PET-OMat-S (machine-learned potential) gives Ni<sub>2</sub>CuIn (space group I-4m2) a bulk modulus of 140 GPa.

PET-MAD-S 1.6 (machine-learned potential) predicts that BeZn3SeS3 (space group R3m) has a bulk modulus of 75 GPa.